With r²SCAN, we obtain for amorphous Ca68Ti20La12 (remark: a learned potential made the glass; the alloy has partly unmixed; some cells are partly ordered) an electrical resistivity at room temperature from the Kubo-Greenwood formula of 144 μΩ·cm. With r²SCAN, we obtain for a-W–Si–N (41 at.% W, 17 at.% Si and 42 at.% N) (remark: a learned potential made the glass) an electrical resistivity at room temperature from the Kubo-Greenwood formula of 532 μΩ·cm. With r²SCAN, we obtain for amorphous Ti–W–B alloy (63 at.% Ti, 23 at.% W and 14 at.% B) (remark: a learned potential made the glass; some cells are partly ordered) an electrical resistivity at room temperature from the Kubo-Greenwood formula of 179 μΩ·cm. With r²SCAN, we obtain for a-Ta–N (77 at.% Ta and 23 at.% N) (remark: a learned potential made the glass; some cells are partly ordered) an electrical resistivity at room temperature from the Kubo-Greenwood formula of 190 μΩ·cm. With r²SCAN, we obtain for amorphous B40Mo34W16Ti10 (remark: a learned potential made the glass) an electrical resistivity at room temperature from the Kubo-Greenwood formula of 179 μΩ·cm. Calculations on amorphous Ta–Ti–Nb–B alloy (39 at.% Ta, 29 at.% Ti, 8 at.% Nb and 24 at.% B) with r²SCAN (remark: a learned potential made the glass) yield an electrical resistivity at room temperature from the Kubo-Greenwood formula of 175 μΩ·cm. Calculations on amorphous ZrCu alloy (atomic ratio Zr:Cu = 80:20) with r²SCAN (remark: a learned potential made the glass) yield an electrical resistivity at room temperature from the Kubo-Greenwood formula of 158 μΩ·cm. With r²SCAN, we obtain for amorphous Mg–Ta–Ni alloy (61 at.% Mg, 32 at.% Ta and 7 at.% Ni) (remark: a learned potential made the glass; the alloy has partly unmixed; some cells are partly ordered) an electrical resistivity at room temperature from the Kubo-Greenwood formula of 142 μΩ·cm. With r²SCAN, we obtain for amorphous Ta–Ni–W–B alloy (38 at.% Ta, 26 at.% Ni, 14 at.% W and 22 at.% B) (remark: a learned potential made the glass) an electrical resistivity at room temperature from the Kubo-Greenwood formula of 179 μΩ·cm. With r²SCAN, we obtain for a-Mo–Ti–W–B (44 at.% Mo, 10 at.% Ti, 6 at.% W and 40 at.% B) (remark: a learned potential made the glass) an electrical resistivity at room temperature from the Kubo-Greenwood formula of 164 μΩ·cm. With r²SCAN, we obtain for amorphous Zr–Ti–Al alloy (50 at.% Zr, 31 at.% Ti and 19 at.% Al) (remark: a learned potential made the glass) an electrical resistivity at room temperature from the Kubo-Greenwood formula of 172 μΩ·cm. With r²SCAN, we obtain for a-TaSiN (atomic ratio Ta:Si:N = 60:20:20) (remark: a learned potential made the glass; some cells are partly ordered) an electrical resistivity at room temperature from the Kubo-Greenwood formula of 223 μΩ·cm. Calculations on amorphous W–Al alloy (76 at.% W and 24 at.% Al) with r²SCAN (remark: a learned potential made the glass; some cells are partly ordered) yield an electrical resistivity at room temperature from the Kubo-Greenwood formula of 168 μΩ·cm. Calculations on amorphous Cu–Zr alloy (58.6 at.% Cu and 41.4 at.% Zr) with r²SCAN (remark: a learned potential made the glass) yield an electrical resistivity at room temperature from the Kubo-Greenwood formula of 171 μΩ·cm. With r²SCAN, we obtain for amorphous W–B alloy (67 at.% W and 33 at.% B) (remark: a learned potential made the glass) an electrical resistivity at room temperature from the Kubo-Greenwood formula of 160 μΩ·cm. Calculations on a-W–Si–N (56 at.% W, 5 at.% Si and 39 at.% N) with r²SCAN (remark: a learned potential made the glass) yield an electrical resistivity at room temperature from the Kubo-Greenwood formula of 295 μΩ·cm. With r²SCAN, we obtain for amorphous W–La alloy (76 at.% W and 24 at.% La) (remark: a learned potential made the glass; the alloy has partly unmixed) an electrical resistivity at room temperature from the Kubo-Greenwood formula of 155 μΩ·cm. Calculations on amorphous Zr–Nb alloy (78 at.% Zr and 22 at.% Nb) with r²SCAN (remark: a learned potential made the glass) yield an electrical resistivity at room temperature from the Kubo-Greenwood formula of 140 μΩ·cm. Calculations on a-NiWB (atomic ratio Ni:W:B = 50:10:40) with r²SCAN (remark: a learned potential made the glass) yield an electrical resistivity at room temperature from the Kubo-Greenwood formula of 182 μΩ·cm. With r²SCAN, we obtain for amorphous Zr60Ta34Si6 (remark: a learned potential made the glass) an electrical resistivity at room temperature from the Kubo-Greenwood formula of 153 μΩ·cm. With r²SCAN, we obtain for amorphous Ni–Ta–Si alloy (68 at.% Ni, 5 at.% Ta and 27 at.% Si) (remark: a learned potential made the glass) an electrical resistivity at room temperature from the Kubo-Greenwood formula of 149 μΩ·cm. Calculations on amorphous W77N18Si5 with r²SCAN (remark: a learned potential made the glass; some cells are partly ordered) yield an electrical resistivity at room temperature from the Kubo-Greenwood formula of 170 μΩ·cm. With r²SCAN, we obtain for amorphous Zr–W–Si alloy (67 at.% Zr, 21 at.% W and 12 at.% Si) (remark: a learned potential made the glass) an electrical resistivity at room temperature from the Kubo-Greenwood formula of 160 μΩ·cm. Calculations on amorphous Ni–Ti–B alloy (50 at.% Ni, 28 at.% Ti and 22 at.% B) with r²SCAN (remark: a learned potential made the glass) yield an electrical resistivity at room temperature from the Kubo-Greenwood formula of 210 μΩ·cm.